DFT results

[G0W0 from r2SCAN] CdBi2 [Pnnm]: lifetime of electrons at 2 eV by G0W0 = 9.1 fs, inelastic mean free path of electrons at 2 eV by G0W0 = 7.1 nm, inelastic mean free path of electrons at 5 eV by G0W0 = 1.7 nm, lifetime of holes at 2 eV by G0W0 = 6.5 fs, inelastic mean free path of holes at 2 eV by G0W0 = 4.6 nm
[G0W0 from r2SCAN] B20 CoSi [P213]: lifetime of electrons at 2 eV by G0W0 = 7.5 fs, inelastic mean free path of electrons at 2 eV by G0W0 = 2.5 nm, inelastic mean free path of electrons at 5 eV by G0W0 = 2.1 nm, lifetime of holes at 2 eV by G0W0 = 3.6 fs, inelastic mean free path of holes at 2 eV by G0W0 = 0.5 nm
[G0W0 from r2SCAN] Zn₅Hf₃ [No. 65], start: r²SCAN: lifetime of electrons at 2 eV by G0W0 = 6.38 fs, inelastic mean free path of electrons at 2 eV by G0W0 = 2.2 nm, lifetime of holes at 2 eV by G0W0 = 4.9 fs, inelastic mean free path of holes at 2 eV by G0W0 = 2.5 nm, inelastic mean free path of electrons at 5 eV by G0W0 = 0.6 nm
[G0W0 from r2SCAN] Ni₃Sb₂Te₂ [No. 8]: lifetime of electrons at 2 eV by G0W0 = 6.5 fs, inelastic mean free path of electrons at 2 eV by G0W0 = 4.7 nm, inelastic mean free path of electrons at 5 eV by G0W0 = 2.36 nm, lifetime of holes at 2 eV by G0W0 = 5.4 fs, inelastic mean free path of holes at 2 eV by G0W0 = 0.6 nm
[G0W0 from r2SCAN] AgAsSe [No. 62]: lifetime of electrons at 2 eV by G0W0 = 7.6 fs, inelastic mean free path of electrons at 2 eV by G0W0 = 2.2 nm, inelastic mean free path of electrons at 5 eV by G0W0 = 1.1 nm, lifetime of holes at 2 eV by G0W0 = 5.7 fs, inelastic mean free path of holes at 2 eV by G0W0 = 2.1 nm
[G0W0 from r2SCAN] MnP-type NiSi: lifetime of electrons at 2 eV by G0W0 = 9.7 fs, inelastic mean free path of electrons at 2 eV by G0W0 = 7.2 nm, inelastic mean free path of electrons at 5 eV by G0W0 = 2.2 nm, lifetime of holes at 2 eV by G0W0 = 11.7 fs, inelastic mean free path of holes at 2 eV by G0W0 = 1.8 nm
[G0W0 from r2SCAN] InZr₃N [No. 221]: lifetime of electrons at 2 eV by G0W0 = 3.5 fs, inelastic mean free path of electrons at 2 eV by G0W0 = 1.2 nm, inelastic mean free path of electrons at 5 eV by G0W0 = 0.4 nm, lifetime of holes at 2 eV by G0W0 = 5.4 fs, inelastic mean free path of holes at 2 eV by G0W0 = 1.3 nm
[G0W0 from r2SCAN] Pd₄Se [No. 114]: lifetime of electrons at 2 eV by G0W0 = 8.0 fs, inelastic mean free path of electrons at 2 eV by G0W0 = 3.9 nm, inelastic mean free path of electrons at 5 eV by G0W0 = 1.24 nm, lifetime of holes at 2 eV by G0W0 = 2.7 fs, inelastic mean free path of holes at 2 eV by G0W0 = 0.3 nm
[G0W0 from r2SCAN] Ir₂Hf [No. 141]: lifetime of electrons at 2 eV by G0W0 = 15.92 fs, inelastic mean free path of electrons at 2 eV by G0W0 = 3.3 nm, inelastic mean free path of electrons at 5 eV by G0W0 = 1.2 nm, lifetime of holes at 2 eV by G0W0 = 6.2 fs, inelastic mean free path of holes at 2 eV by G0W0 = 1.3 nm
[G0W0 from r2SCAN] SrAuP [P63/mmc]: lifetime of electrons at 2 eV by G0W0 = 17.5 fs, inelastic mean free path of electrons at 2 eV by G0W0 = 8.0 nm, inelastic mean free path of electrons at 5 eV by G0W0 = 1.9 nm, lifetime of holes at 2 eV by G0W0 = 20.3 fs, inelastic mean free path of holes at 2 eV by G0W0 = 8.5 nm
[G0W0 from r2SCAN] Zr₂GeTe [No. 160]: lifetime of electrons at 2 eV by G0W0 = 7.4 fs, inelastic mean free path of electrons at 2 eV by G0W0 = 2.2 nm, inelastic mean free path of electrons at 5 eV by G0W0 = 0.7 nm, lifetime of holes at 2 eV by G0W0 = 12.9 fs, inelastic mean free path of holes at 2 eV by G0W0 = 3.7 nm
[G0W0 from r2SCAN] InPd₂As [No. 14]: lifetime of electrons at 2 eV by G0W0 = 8.9 fs, inelastic mean free path of electrons at 2 eV by G0W0 = 4.7 nm, inelastic mean free path of electrons at 5 eV by G0W0 = 1.31 nm, lifetime of holes at 2 eV by G0W0 = 11.2 fs, inelastic mean free path of holes at 2 eV by G0W0 = 3.0 nm